Calculated properties

r2SCAN with half a core hole predicts that an O atom (neighbours Ga at 1.84 Å (which has 4 O), In at 2.02 Å (4 O), In at 2.32 Å (6 O)) in In-Ga-Zn oxide (amorphous, 1:2:1 metal atomic ratio) (defect-free quenched configuration #6, spectral broadening 1 eV, measured ZnO peak used as the energy calibration standard) (remark: such values missed their lab check; a learned potential made the glass) has an O K-edge NEXAFS peak position (5th of 5) of 543.3 eV. r2SCAN with half a core hole gives an O atom (neighbours In at 2.07 Å (which has 5 O), In at 2.18 Å (6 O), In at 2.23 Å (5 O), In at 2.47 Å (6 O)) in In-Ga-Zn oxide (amorphous, 5:1:3 metal atomic ratio) (defect-free quenched configuration #6, spectral broadening 1 eV, measured ZnO peak used as the energy calibration standard) (remark: such values missed their lab check; a learned potential made the glass) an O K-edge NEXAFS peak position (5th of 5) of 546.6 eV. r2SCAN with half a core hole predicts that an O atom (neighbours Ga at 1.87 Å (which has 4 O), In at 2.13 Å (6 O), In at 2.16 Å (5 O)) in amorphous In-Ga-Zn oxide (In:Ga:Zn = 4:2:3) (defect-free, quenched sample 6, 1 eV broadening, energy scale calibrated to ZnO's measured peak) (remark: such values missed their lab check; a learned potential made the glass) has an O K-edge NEXAFS peak position (5th of 6) of 543.2 eV and an O K-edge NEXAFS peak position (6th of 6) of 545.3 eV. r2SCAN with a full core hole gives an O atom (neighbours Ga at 1.82 Å (which has 4 O), Zn at 1.94 Å (4 O), In at 2.08 Å (5 O)) in amorphous In-Ga-Zn oxide (In:Ga:Zn = 2:3:1) (defect-free, quenched sample 8, 1 eV broadening, energy scale calibrated to ZnO's measured peak) (remark: such values missed their lab check; a learned potential made the glass) an O K-edge NEXAFS peak position (5th of 5) of 545.2 eV. r2SCAN with half a core hole gives an O atom (neighbours Zn at 2.01 Å (which has 4 O), In at 2.03 Å (4 O), In at 2.10 Å (5 O)) in In-Ga-Zn oxide (amorphous, 2:1:2 metal atomic ratio) (defect-free quenched configuration #6, spectral broadening 1 eV, measured ZnO peak used as the energy calibration standard) (remark: such values missed their lab check; a learned potential made the glass) an O K-edge NEXAFS peak position (5th of 5) of 546.4 eV.